First-principles data

The etch step (*NH)(*O)Si(OH)2 + H2O(g) → (*NH)Si(OH)3 + *OH (H2O breaking the Si-O back bond, with a neighbouring group of the surface as the proton's relay; once the site has reacted with 1 H2O) on amorphous Si2N2O with 1.7 NH2, 3.4 OH and 3.4 NH per nm² (at the Si that starts bonded to O at 1.62, O at 1.63, O at 1.66 and N at 1.71 Å, whose 1.66 Å bond breaks, 1.18 nm² cell) was studied in r2SCAN+rVV10 (remark: its edge-sharing tetrahedra may be unusually reactive; one patch of a glass that a learned potential made; one site of one small amorphous model; the surface is metastable, as it has a lower form), where its length of the new silicon–oxygen bond in the reaction product equals 1.64 Å, its length of the new nitrogen–hydrogen bond in the reaction product equals 1.01 Å and its length of the new oxygen–hydrogen bond in the reaction product equals 0.99 Å.
Within r2SCAN+rVV10, non-polar orthorhombic (Pbcn) ZrO2 with Se on 6.25% of the anion sites (stress-free, Zr32O60Se4 cell) is found to have a cell volume per cation of 37.96 Å3.
an intermediate of the gas-phase silylation IrCl(CO)3 + Si2Cl6 → Ir(SiCl3)(CO)3 + SiCl4 (singlet, whose only reacting bonds are the old Ir-Cl and the new Ir-Si) was studied in ωB97X-D3(BJ), where its interatomic distance R(Ir-Cl) for the bond cleaved during the reaction equals 2.43 Å, its MBO of the Ir–Cl bond that breaks in the reaction equals 0.72, its length of the Si-Si bond cleaved in the reaction equals 3.43 Å, its MBO(Si–Si), bond broken by the reaction equals 0.06, its Ir–Si distance (bond formed in the reaction) equals 2.35 Å and its Mayer bond order of the Ir–Si bond formed in the reaction equals 0.75.
Sn_Co at the Si-terminated CoSi2(111)/β-Si3N4(0001) coincidence interface (A = 0.49 nm² per solute, coincidence lattice of 4:1 surface meshes, azimuthal rotation 0°, Si3N4 strained by -1.2% and -1.2%) was studied in DFT (PBEsol) (remark: the same calculation in r2SCAN missed its lab check; an idealized interface, with no sites tried inside the Si3N4; depends on the coverage, as the cell is narrow; the fracture surfaces are metastable), where its effect of solute on work of separation, per solute atom, Rice-Wang (positive = cohesion-enhancing, negative = embrittling), CoSi2-side fracture surface carrying the solute equals -1.18 eV.
An O vacancy (charge +1; the missing O was bonded to 2 In and 2 Zn; nearest metals Zn at 2.1 Å, In at 2.1 Å, Zn at 2.2 Å, In at 2.3 Å and Ga at 3.7 Å) in amorphous In-Ga-Zn oxide (In:Ga:Zn = 5:1:6) was studied in hybrid DFT (HSE06) (remark: not checked against measurements; a learned potential made the glass; the structure isn't a minimum in HSE06; it may ionize in a larger cell), where its energy with respect to the mean of the two adjacent charge states (positive means this state is never stable) equals 0.58 eV.
Within DFT (r2SCAN), Sb at the (10-11)[1-210] symmetric tilt grain boundary in hcp Ru (one solute atom per 0.66 nm²) (remark: this method missed its lab check) is found to have a minimum segregation energy over all sites, relative to a substitutional site in bulk Ru (negative if bound) of -0.31 eV.
Within r2SCAN + T-matrix and Boltzmann transport, a Mo-for-Zn substitution in wurtzite ZnO (spin-1/2 defect with q = +3, phonon-electron scattering omitted, mean over crystal directions) (remark: this method missed its lab check on dopants that give free carriers; the defect's scattering is probably a little low; leaves out scattering by the defect's spin or reorientation) is found to have a threshold defect concentration (10% decrease in lattice thermal conductivity κ_lat, 300 K) of 4.9e+18 cm⁻³ and a threshold defect concentration (50% decrease in lattice thermal conductivity κ_lat, 300 K) of 8.1e+19 cm⁻³.
Within HSE06 on r2SCAN geometries, a Ga atom (bonded to 4 O at 1.81 to 1.91 Å) in a-InGaZnO (In:Ga:Zn = 2:3:1) (defect-free quenched configuration #4) (remark: such values missed their lab check; a learned potential made the glass; the sign means little, as η is near 1) is found to have a ⁷¹Ga QCC (C_Q) of 16.0 MHz.
S diffusion along the Σ17 (410)[001] symmetric tilt grain boundary in fcc Cu was studied in RPBE (remark: the same calculation in r2SCAN missed its lab check), where its activation energy for diffusion along [001] (including any defect formation energy) equals 0.51 eV and its activation energy for diffusion along [1-40] (including any defect formation energy) equals 1.17 eV.
SiMe3Cl adsorbed on bare 4H-SiC(11-20) (coverage 0.93 per nm², reacted: split into SiC2H6Cl (on C and Si) and CH3 (on Si), 1 Si-C bond opened) was studied in r2SCAN+rVV10 (remark: this method missed its lab check; other products may be lower), where its E_ads for reactive adsorption from the gas phase (negative if exothermic) equals -3.15 eV.
Within HISS, the oxygen interstitial (O_i) in the vicinity of the SiO2–4H-SiC(11-20) interface (7.4 Å into 4H-SiC from interface 2, bonded to 1 C + 2 Si at charge +2 and to 4 Si at charge -2) (remark: one site in one model; a metastable level in HSE06; its depth differs with its charge; the same calculation in HSE06 missed its lab check) is found to have a trap energy E_T − E_V for the -1/-2 transition, with E_V of 4H-SiC of 1.87 eV.
Within HSE06 on r2SCAN geometries, an O atom (bonded to 2 In, 1 Ga and 1 Zn; 2.83 Å from the defect) at an O vacancy (charge 0; the missing O was bonded to 1 In, 2 Ga and 1 Zn; nearest metals Ga at 1.6 Å, Ga at 1.6 Å, In at 2.2 Å, Zn at 2.4 Å and In at 3.7 Å) in a-InGaZnO (In:Ga:Zn = 2:1:1) (remark: such values missed their lab check; a learned potential made the glass) is found to have a ¹⁷O quadrupolar coupling constant C_Q of 2.20 MHz.